Computed values

GGA-PBEsol predicts that Al substituting for Ni (next to 9 Ni and 3 Pd) in Pt2PdNi4 (R3m) (6.25% Al) has a density of states within about 0.4 eV of the Fermi level of 1.394 states/eV per atom, a spin polarisation near the Fermi level of -49.42 %, a net spin moment of the cell of 12.13 μB and a largest spin moment on one atom of 0.799 μB. HSE06+D3(BJ) gives P(Se) (site 1 of 6) in WTaSSe3 (Cm) (1 out of 12) a density of states within about 0.4 eV of the Fermi level of 0.245 states/eV per atom. rev-vdW-DF2 gives AlGaSb2 (C222) a density of states within about 0.4 eV of the Fermi level of 0.394 states/eV per atom. LDA+U predicts that CuO (cupric oxide) (P42/mmc) (remark: doubtful: a missing or small moment may come from starting with too little spin, or none) has a density of states within about 0.4 eV of the Fermi level of 0.523 states/eV per atom. optB88-vdW predicts that Co3Si (P63/mmc) has a density of states within about 0.4 eV of the Fermi level of 1.295 states/eV per atom. HSE06+D3(BJ) gives neutral S(Te) in SnVS3Te (P3m1) (calculated in a cell of 24 atoms) a density of states within about 0.4 eV of the Fermi level of 0.120 states/eV per atom, a spin polarisation near the Fermi level of 21.42 %, a net spin moment of the cell of 5.44 μB and a largest spin moment on one atom of 1.728 μB. r2SCAN+D3(BJ) gives RuTaSi (P21/m) a density of states within about 0.4 eV of the Fermi level of 0.577 states/eV per atom. r2SCAN+SOC predicts that NiTaSi (R-3m) has a density of states within about 0.4 eV of the Fermi level of 0.502 states/eV per atom.